Computed values

Calculations on the (001) surface of AgAl2AsSe2 (space group I-4m2) with r²SCAN+rVV10 yield an IP of 5.15 eV.
With r²SCAN+rVV10, we obtain for the (101) surface of copper tantalum selenide (Cu3TaSe4) (space group I-42m) an IP of 5.40 eV.